Computed values

compound & symmetry & system & theory & result \\
\hline
W8AlC3 & P422 & - & HSE06 & calculated E_gap 0.00 eV \\
α-PbO2-type germanium dioxide & - & (001) in-plane biaxial strain of -0.75% & PET-MAD-S 1.6+D3(BJ) (machine-learned potential) & E(ε) − E(0) 1.567 meV/atom; avg. in-plane stress (+ = tension) -3.709 GPa \\
Ti6PdPt & Pm-3 & under biaxial strain of +2.25% in the (110) plane, other dimensions fixed & PBEsol & calculated E_gap 0.00 eV \\
B20 PtAl & P213 & +1.5% shear strain between [110] and [001] & EAM (force field) & E(ε) − E(0) 0.219 meV/atom; stress in shear 0.316 GPa \\